Simulation summary

[r²SCAN] rhombohedral ordered In₁.₅Al₀.₅O₃ [R3, No. 146]: average volume per atom = 11.6 Å^3/atom
[HSE06@PBE] In2Ge2O7 [Fd-3m], -1.2% uniaxial strain along [111]: theoretical direct gap E_g,dir = 2.766 eV; vs experimental value: unstrained In2Ge2O7 (C2/m): band gap 4.43 eV
[GGA-PBE] tetragonal Pb₂ZrSnO₆ [P4mm, No. 99], P4mm-ordered, unlike-pair fraction 33%: average volume per atom = 14.6 Å^3/atom
[r²SCAN] tetragonal Pd₅CdAs [P4/mmm, No. 123], -2.25% strain applied along the [001] axis: average volume per atom = 16.1 Å^3/atom
[optB88-vdW] hexagonal ScB₂N₃ [P6₃/mmc, No. 194], constrained to the AlB₂N₃ lattice: mean density of states in a window of roughly ±0.4 eV centred on E_F = 0.220 states/eV per atom
[PET-OMat-S (machine-learned potential)] tetragonal Th₂BiN₂ [I4/mmm, No. 139], pressure: 1 GPa (remark: without LO-TO splitting): highest Γ-point phonon frequency = 543 cm⁻¹
[LDA] cubic ordered Si₀.₂₅Ge₀.₇₅C [P4̄3m, No. 215], ε_biax = +3% in the (111) plane: energy relative to the unstrained structure = 31.44 meV/atom, average of the two in-plane principal stresses (tension taken as positive) = 14.12 GPa
[PBE+U] monoclinic Na₂Li₄Cr₂O₇ [C2, No. 5]: maximum local spin moment = 2.180 μ_B
[PBE+U] monoclinic K₄Ni₂VO₆ [C2/m, No. 12]: formation energy per atom = -1.56 eV per atom
[GGA-PBEsol] B2 RuAl [Pm-3m]: elastic stiffness constant C44 = 138.2 GPa
[HSE06@PBE] orthorhombic CaPbZr₂O₆ [Pmm2, No. 25]: theoretical VBM–CBM gap = 4.67 eV
[GGA-PBEsol] PbMgS2 [P3m1]: theoretical VBM–CBM gap = 1.06 eV
[GGA-PBEsol] hexagonal Li₂Ag [P6/mmm, No. 191], constrained to the Li₂Pd lattice (remark: without LO-TO splitting): highest Γ-point phonon frequency = 483 cm⁻¹
[GGA-PBE] monoclinic Sn₄S₅SeTe₂ [Cm, No. 8]: average volume per atom = 27.7 Å^3/atom
[GGA-PBEsol] W2MoHfSi5 [Cm]: formation energy per atom = -0.32 eV per atom
[LDA] 1T-PdTe₂ (remark: doubtful: it includes the strain energy of another functional's geometry): formation energy per atom = -0.32 eV per atom; vs experimental value: formation enthalpy -75.75 kJ/mol (298.15 K, solution calorimetry)
[LDA] PbSnP2 [P-6m2] (remark: doubtful): mean density of states in a window of roughly ±0.2 eV centred on E_F = 0.211 states/eV per atom
[GGA-PBE] cubic Co₃InN [Pm3̄m, No. 221], -2% strain applied along the [111] axis: average volume per atom = 11.4 Å^3/atom
[Tersoff (force field)] orthorhombic Ge₂Si [Pmn2₁, No. 31], -3% strain applied along the [001] axis: energy relative to the unstrained structure = 6.779 meV/atom, stress along the uniaxial loading direction (positive for tension) = -3.263 GPa
[PW91] hexagonal YFe₅ [P6/mmm, No. 191], ε_biax = -2% in the (0001) plane: mean density of states in a window of roughly ±0.2 eV centred on E_F = 0.858 states/eV per atom, spin polarization near the Fermi level = 2.57 %, maximum local spin moment = 1.938 μ_B
[PBE+D3(BJ)] trigonal Ti₂Sn₃S₅Se₅ [P3m1, No. 156], ε_biax = +3% in the (0001) plane: energy relative to the unstrained structure = 15.98 meV/atom, average of the two in-plane principal stresses (tension taken as positive) = 3.697 GPa
[GGA-PBE] wurtzite AlN, biaxially strained by -2.4% in the (101̄0) plane, cell otherwise fixed: static dielectric constant κ = 8.4; vs experimental value: unstrained AlN (hexagonal, P63mc): static permittivity 8.9 (at 1 MHz)
[LAK] monoclinic Pb₂SiC [Cm, No. 8] (remark: doubtful: it includes the strain energy of another functional's geometry): formation energy per atom = 0.55 eV per atom
[optB88-vdW] rhombohedral ordered Si₀.₅Sn₀.₅ [R3̄m, No. 166]: transverse elastic wave velocity in the polycrystal = 2.395 km s⁻¹, θ_D from elastic constants = 260.6 K